Q: What does DFT-r2SCAN give for V₃Mn₄Fe (space group P4/mmm, #123)?
A: The free-carrier plasma energy without interband screening is 3.47 eV, the lowest unscreened intraband plasma energy over electric-field directions is 2.77 eV, the lowest volume plasmon energy Ep is 9.47 eV, the αs (opaque sample) is 45 %, the T_lum (film thickness 10 nm) is 24 % and the width of the hyperbolic region is 0.00 eV.